{"compound": "Ba2ZnIn3Ga4", "space_group": "P-4m2", "system": "neutral Ga vacancy (site 1 of 3), 30-atom cell", "method": "r²SCAN", "density of states within about 0.4 eV of the Fermi level [states/eV per atom]": 0.339}
{"compound": "Mg₃Au₂Zn₂", "space_group": "Cmmm", "system": "neutral gold-on-zinc antisite defect (AuZn), supercell of 28 atoms", "method": "PBEsol", "remark": "doubtful", "density of states within about 0.4 eV of the Fermi level [states/eV per atom]": 0.269}
{"compound": "LaFe₃Ge₂", "space_group": "P6₃/mmc", "method": "r²SCAN", "density of states within about 0.4 eV of the Fermi level [states/eV per atom]": 0.628, "spin polarisation near the Fermi level [%]": -27.16, "largest spin moment on one atom [μB]": 2.849}
{"compound": "Cu₆Zn", "space_group": "R3̄", "system": "substitutional lithium on the zinc site (LiZn), 1 out of 4", "method": "r²SCAN", "density of states within about 0.4 eV of the Fermi level [states/eV per atom]": 0.290}
{"compound": "AuCuSi₂", "space_group": "P2/m", "system": "neutral silicon-on-gold antisite defect (SiAu), supercell of 32 atoms", "method": "HISS", "density of states within about 0.4 eV of the Fermi level [states/eV per atom]": 0.168}
{"compound": "Ir₆CoGa₅", "space_group": "Immm", "system": "neutral gallium vacancy (VGa) (site 2 of 3), supercell of 24 atoms", "method": "OFR2", "density of states within about 0.4 eV of the Fermi level [states/eV per atom]": 0.483, "spin polarisation near the Fermi level [%]": -8.99, "net spin moment of the cell [μB]": 3.985, "largest spin moment on one atom [μB]": 1.672}
{"compound": "ZrTaCoSi₂", "space_group": "I4̄m2", "method": "PBEsol", "density of states within about 0.4 eV of the Fermi level [states/eV per atom]": 0.789, "spin polarisation near the Fermi level [%]": 0.40, "largest spin moment on one atom [μB]": 1.067}
{"compound": "MgTi3C", "space_group": "Pm-3m", "method": "HSE12", "density of states within about 0.4 eV of the Fermi level [states/eV per atom]": 0.371}
{"compound": "Sc6P2S3O", "space_group": "P-1", "system": "neutral Sc vacancy (next to 2 O, 1 P and 3 S), 36-atom cell", "method": "vdW-DF3-opt2", "density of states within about 0.4 eV of the Fermi level [states/eV per atom]": 0.369}
{"compound": "BaSrMg₂In₆", "space_group": "C222", "method": "r²SCAN", "density of states within about 0.4 eV of the Fermi level [states/eV per atom]": 0.277, "shear modulus (Hill average) [GPa]": 28.83, "Young's modulus (Hill average) [GPa]": 70.06, "energy of mixing from SrMgIn3 and BaMgIn3 in the I-4m2 structure [meV/atom]": 2.592, "Poisson's ratio (Hill average)": 0.215, "longitudinal speed of sound in a polycrystal [km/s]": 3.779}
{"compound": "TaWB", "space_group": "P4/mbm", "method": "r²SCAN", "density of states within about 0.4 eV of the Fermi level [states/eV per atom]": 0.385}
{"compound": "Au₂Zn₂In", "space_group": "P4/mbm", "system": "neutral indium-on-zinc antisite defect (InZn), supercell of 30 atoms", "method": "HSE06", "density of states within about 0.4 eV of the Fermi level [states/eV per atom]": 0.269}